Computed values

Compound	Space group	System	Functional	Remark	Isotropic HFCC of niobium-93 [MHz]
diamond cubic Si	Fd-3m, cubic	Nb at an interstitial site (Nb(i)), charge +1, spin 1, about C3v symmetry, nucleus: Nb with 10 Si at 2.44 to 2.81 Å, part of the defect and with the most spin	PBEsol on HSE06 geometries	transition-metal guests' couplings missed their lab check; sensitive to the k-mesh; much of the isotropic part may be the PAW potential's error; the PAW potential put a test molecule's isotropic part far off; the orbital term is left out, and may be large	-20.9